Simulation summary

Within rev-vdW-DF2, ReMoSe<sub>4</sub> (space group P2<sub>1</sub>/m) is found to have a density of states within about 0.4 eV of the Fermi level of 0.342 states/eV per atom.